Computed values

## [Hf(HO₂)₂(OH)₂(H₂O)₂](aq), distorted pentagonal bipyramidal, singlet, ligand bound by 2 O and 1 OH, protonated at O and coordinated O; ligand, in any protonation state: peroxide
ωB97M-V/SMD//B3LYP-D4 with no outer waters results
lowest Wiberg bond order from Hf to the ligand's O: 0.58
highest Wiberg bond order from Hf to the ligand's O: 0.61
Wiberg bond order from Hf to the ligand's OH: 0.29
WBO(Hf–OH): 0.79
Wiberg index of the hafnium–water bond: 0.31